| formula | symmetry | case | method | remark | result |
|---|---|---|---|---|---|
| amorphous InGaZnO4 of low density (5.53 g/cm³) | - | Zn atom (bonded to 4 O at 1.88 to 2.06 Å), defect-free, quenched sample 4 | LAK on r²SCAN geometries | such values missed their lab check; a learned potential made the glass | quadrupole coupling C_Q of ⁶⁷Zn -26.7 MHz |
| Si | - | B–vacancy pair (v_Si–B_Si), spin state with total moment 1 μB for defect charge 0 and 2 μB for defect charge -1 | DFT-HSE06 | the spin is unsure; the carrier changes its orbital on the way; such barriers missed their lab check, and real ones can be far lower | Marcus capture barrier (electron capture at charge 0) 0.03 eV; Marcus capture barrier (hole capture at charge -1) 0.30 eV |
| (101) surface of α-cristobalite SiO₂ with a single-silanol density of 4.9 nm⁻² | - | N atom (in C9H23HfN3; bonded to 2 C and Hf; accepting an H bond from O; one of 2 alike) of the adsorbed product of the step O-Hf(NEtMe)3* + H → O-Hf(NEtMe)2(NMeCHMe)* + H2 (earlier: Hf(NEtMe)4 binds at O-H and loses NEtMe as HNEtMe), surface coverage 0.61 nm⁻² | PBEsol ΔSCF on r²SCAN+rVV10 geometries | its lab check passed, but had no case like this; the product may have lower forms | core-level N 1s binding energy (from the vacuum level of the adsorbate-free surface, calibrated to one measured line) 403.24 eV |
| Zn(C₂H₅)* → Zn* + C₂H₅* on Mo(110) | - | - | r²SCAN+rVV10//rev-vdW-DF2 | this method puts whole depositions too far uphill | reaction energy (each species adsorbed separately) -0.82 eV |
| dissociative electron attachment to gas-phase MoO₂(OH)₂ yielding MoO(OH)₂⁻ + O | - | - | r²SCAN-D4//ωB97X-D3(BJ) | not checked against measurements | thermochemical threshold energy at 0 K 5.72 eV |
| a free-standing (211) film of 4 cation layers cut from antipolar orthorhombic (Pbca) HfO2 | - | indexed on a 10.0 × 5.2 × 5.0 Å cell, bare | r²SCAN+rVV10 | not checked against measurements | mean bond length in cation layer 1 (counted from the surface, mean of both faces) 2.110 Å; mean bond length in cation layer 2 (counted from the surface, mean of both faces) 2.131 Å |
| Ru | Fm-3m | P on Ru's site at the coherent twin boundary on (111) | DFT-r2SCAN | - | Bader charge of P (on the site nearest the fault plane) -0.39 e; distance from P to its nearest atom (on the site nearest the fault plane) 2.665 Å; Bader charge of P (far from the fault) -0.41 e; distance from P to its nearest atom (far from the fault) 2.697 Å; relaxation volume (far from the fault) -1.0 Å³ |
| Ta in place of one Ni atom 0.2 Å below the Al/Ni-terminated NiAl(110) surface | - | - | BEEF-vdW on rescaled rev-vdW-DF2 geometries | the same calculation in rev-vdW-DF2 missed its lab check on pure metals | substitution energy (Ta taken from solid Ta, Ni returned to ferromagnetic solid Ni) 2.10 eV; segregation energy (from the like site 4.2 Å deep, negative if this site is favored) -0.42 eV |
| breakup of free W(OH)₃⁺ into the OH⁺ fragment ion and its neutral partner W(OH)₂ | - | - | ωB97M-V//ωB97X-D3(BJ) | not checked against measurements; a ground state's spin is unsure | dissociation energy at 0 K 10.84 eV |
| the reaction SiI* + H* → HI* + Si* on Si-terminated tetragonal MoSi2(112) precovered with 7.3 Si per nm² | - | 1.24 nm² cell | RPBE//rev-vdW-DF2 | the surface itself rearranges; the layer rearranges into a lower form than its reference; an adsorbed state may be short-lived; the search may have missed a lower arrangement of the layer; only an estimate, as no saddle converged | activation barrier from the separately adsorbed reactants 2.58 eV |
| h-BN | P6₃/mmc, #194 | Cl substituting for N | r²SCAN+rVV10 with HSE06 band edges | the host's gap may be too narrow | transition level above valence band (0/-2) 4.94 eV; transition level below conduction band (0/-2) 0.58 eV |
| the reaction NbI2* + H* → NbI* + HI* on Si-terminated NbSi2(10-12) | - | - | rev-vdW-DF2 | the surface itself rearranges; a lower path, on which other bonds change too, may exist | Nb-I distance in the transition state (breaking bond) 4.35 Å; I-H distance in the transition state (forming bond) 1.66 Å; magnitude of the transition state's imaginary frequency (rigid slab) 21 cm-1; net Bader charge on the adsorbate in the transition state 0.23 e; zero-point correction to the forward barrier -0.05 eV |